Computed values

amorphous 2:1:2 indium-gallium-zinc oxide, O atom (bonded to 3 In and 1 Zn; 3.00 Å from the defect) at an O vacancy (charge +2; the missing O was bonded to 2 In, 1 Ga and 1 Zn; nearest metals Zn at 2.0 Å, Ga at 2.4 Å, In at 2.4 Å, In at 2.4 Å and Zn at 3.2 Å) by LAK on r²SCAN geometries (remark: such values missed their lab check; a learned potential made the glass; includes a lasting rearrangement of the glass) → nuclear quadrupole coupling constant C_Q of ¹⁷O 2.65 MHz
gaseous AlBr, 10 Pa in 100 Pa of N2 by unimolecular rate theory on r²SCAN-D4//PBE0-D3(BJ) (remark: the same calculation in ωB97M-V missed its lab check on main-group rates) → lg(k_upper / s⁻¹) at 100 °C, one-step unimolecular decomposition, sum over channels -53.6, lg(k_upper / s⁻¹) at 200 °C, one-step unimolecular decomposition, sum over channels -40.8, lg(k_upper / s⁻¹) at 300 °C, one-step unimolecular decomposition, sum over channels -32.5, lg(k_upper / s⁻¹) at 400 °C, one-step unimolecular decomposition, sum over channels -26.7
non-polar orthorhombic (Pbcn) Hf0.5Zr0.5O2 with Sc on 6.25% of the cation sites and Ta on 6.25% of the cation sites, stress-free, one quasi-random Hf14Zr14Sc2Ta2O64 cell by DFT (PBEsol) (remark: not checked against measurements) → computed bandgap energy (counting any defect levels) 4.19 eV
γ-TiCu (space group P4/nmm), r2SCAN structure by r²SCAN + Boltzmann transport with a constant mean free path (remark: not checked against measurements) → Δρ⊥/ρ0 (orbital, averaged over three axes, Bλ = 100 T·nm) 0.52 %, Δρ⊥/ρ0 (orbital, averaged over three axes, Bλ = 1000 T·nm) 21 %, orbital Δρ/ρ (B ∥ I, three-axis average, Bℓ = 100 T nm) 0.24 %, orbital Δρ/ρ (B ∥ I, three-axis average, Bℓ = 1000 T nm) 7.6 %
gaseous AsH⁻, doublet, anion of: arsenic monohydride by ωB97X-D3(BJ) → interatomic distance d(As-H) 1.540 Å
amorphous In-Zn oxide (In:Zn = 1:3), O atom (neighbours Zn at 1.92 Å (which has 3 O), Zn at 2.05 Å (4 O), Zn at 2.06 Å (4 O), In at 2.18 Å (5 O); 2.78 Å from the defect) at an O vacancy (charge +2; the missing O was bonded to 4 Zn; nearest metals Zn at 2.4 Å, Zn at 2.5 Å, Zn at 2.5 Å, Zn at 2.6 Å and Zn at 2.8 Å) by r2SCAN meta-GGA (remark: not checked against measurements; a learned potential made the glass; without the cell's charged background, about 0.2 eV higher per unit of positive charge; with the core hole its sign may differ) → initial-state O 1s binding energy relative to the average for oxygen in the defect-free film 0.65 eV, initial-state O 1s core-level shift (CLS) from the same atom's binding energy in the pristine structure 0.58 eV
P substituting for Cu at the (101)[010] symmetric tilt grain boundary in θ-CuAl2, 1.08 solute atoms per nm² by r2SCAN meta-GGA (remark: a lower structure of the clean boundary exists; the solute's site lies off the boundary plane) → smallest distance between an phosphorus atom and any aluminum atom 2.34 Å, smallest distance between an phosphorus atom and any copper atom 2.62 Å, grain boundary expansion relative to the clean boundary, measured along the boundary normal 0.13 Å
gaseous InH2(OEt) by PBE0-D3(BJ) → magnitude of the dipole moment 1.55 D, HOMO level -7.35 eV, computed ε_LUMO − ε_HOMO 5.80 eV, zero-point energy (ZPE) 213.7 kJ/mol, S° at T = 298 K 352 J/(mol K), calculated harmonic wavenumber of the strongest IR absorption band 531 cm^-1
clean monoclinic HfO2(-111) surface, recoil ejection of O from the surface, kick along the outward normal to the O atom, which has 2 O-Hf bonds to the surface and is outermost, 1.31 nm² cell at 0 K by r²SCAN molecular dynamics (remark: not checked against measurements; from the kinematics of one elastic head-on hit from behind, so not a sputtering threshold) → minimum He ion energy needed to transfer the threshold recoil energy 16.7 eV, minimum Ne ion energy needed to transfer the threshold recoil energy 10.8 eV, minimum Ar ion energy needed to transfer the threshold recoil energy 13.1 eV, minimum Kr ion energy needed to transfer the threshold recoil energy 19.9 eV, minimum Xe ion energy needed to transfer the threshold recoil energy 27.6 eV, critical electron-beam energy for recoil ejection 72.8 keV
gas-phase dissociative ionization e⁻ + Ta(NtBu)(OH)2 → Ta(OH)2⁺ + NtBu + 2 e⁻ by ωB97M-V//ωB97X-D3(BJ) (remark: not checked against measurements; a ground state's spin is unsure) → 0 K thermochemical threshold energy 12.65 eV
the aqueous cleavage of the Si-Si bond of Si(OSiH3)(SiH3)(OH)-SiH3 (a cluster model of silicon with oxygen) by OH⁻, 3 further explicit waters, etchant at 1 mol/L, associative path by r²SCAN-D4/SMD//B3LYP-D4 (remark: this method missed its lab check; the change with temperature is unreliable) → log10 of the Eyring rate constant per bond (s⁻¹) at 80 °C and 1 M etchant 5.8
gas-phase ion-pair formation e⁻ + BCl(NEtMe) → B(NEtMe)⁺ + Cl⁻ + e⁻ by PBE0-D3(BJ)//ωB97X-D3(BJ) (remark: not checked against measurements) → 0 K thermochemical threshold energy 8.23 eV